DFT results

| crystal | symmetry | case | theory | remark | result |
|---|---|---|---|---|---|
| Co2NiSn2 | R3m | - | GGA-PBEsol | - | wavenumber of the lowest-lying optical phonon at the Brillouin zone centre (negative if imaginary) 100.9 cm-1 |
| calcium chloride | Fm-3m | - | PET-OMAD-S (machine-learned potential) | - | bulk modulus B0 43 GPa |
| Cr5Te | Cmmm | at 8 GPa | MACE-MPA-0 (machine-learned potential) | - | cell volume per atom 12.0 Å3/atom |
| TaRuRhNi | Pmmm | - | GGA-PBEsol | - | bulk modulus B0 280 GPa |
| ZnTlAsSe | R3m | - | GGA-PBEsol | - | calculated bandgap energy 0.00 eV |
| CuZnIn | F-43m | - | PET-OMAD-S (machine-learned potential) | without LO-TO splitting | highest optical phonon frequency at Γ 186 cm-1 |
| HfTa2W3C6 | P4mm | - | r²SCAN | - | calculated density 14.77 g/cm³; mean NN distance 2.195 angstrom; unit-cell parameter a 3.138 angstrom; lattice parameter c 13.29 angstrom; average distance from the W site to its 6 nearest neighbors 2.213 angstrom |
| Y2ScAl6 | P6/mmm | - | LAK | - | density of states N(E) averaged over approximately EF ± 0.2 eV 0.348 states/eV per atom |
| YAuNiGe2 | I-4m2 | on the lattice of YCuNiGe2 | GGA-PBEsol | - | intrinsic resistivity at 300 K 15.5 μΩ-cm |
| NaCuC2 | P4/mmm | +1% biaxial strain in the (110) plane | vdW-DF-cx | - | cell volume per atom 17.5 Å3/atom |
| CdZn5Te6 | P-4m2 | - | evGW0@r2SCAN | - | calculated smallest direct gap 2.288 eV |
| K2ZrRuO6 | Amm2 | - | GGA-PBEsol | - | E_form -1.90 eV per atom |
| FrK2I2Br | Cm | - | r²SCAN | - | mean bond length at the Br site for 6-fold coordination 3.512 angstrom |
| CsAgMgTe2 | I-4m2 | +3% uniaxial strain along [100] | r²SCAN | - | cell volume per atom 34.5 Å3/atom |
| CaPbTe2 | R-3m | - | GGA-PBEsol | doubtful | κ_lat ⊥ c at room temperature 2.361 W/(m K) |
| Cu2CoCrO4 | C2/m | - | GGA-PBEsol | - | calculated bandgap energy 0.69 eV |